| Compound | System | Method | Remark | Result |
|---|---|---|---|---|
| the gas-phase reaction Hf(NMe2)3(Me-amd) → Hf(NMe2)2(Me-amd) + NMe2 | Me-amd: N,N'-dimethylacetamidinato | r2SCAN-D4//PBE0-D3(BJ) | not checked against measurements | ΔH_diss(298 K) of the bond 360.5 kJ/mol |
| gas-phase reaction SiMe3Et → SiMe3 + Et | - | PBE0-D3(BJ) | - | ΔH_diss(298 K) of the bond 350.9 kJ/mol; ΔS_rxn at 298 K and 1 bar 187 J/(mol K) |
| gas-phase reaction Ir(MeCp)(C4H6) → Ir(C4H6) + MeCp | C4H6: butadiene | PBE0-D3(BJ) | not checked against measurements | ΔH_diss(298 K) of the bond 515.0 kJ/mol; ΔS_rxn at 298 K and 1 bar 221 J/(mol K) |
| gas-phase reaction InCl3(OH2) → InCl3 + H2O | - | r2SCAN-D4//PBE0-D3(BJ) | this method missed its lab check | ΔH_diss(298 K) of the bond 81.3 kJ/mol |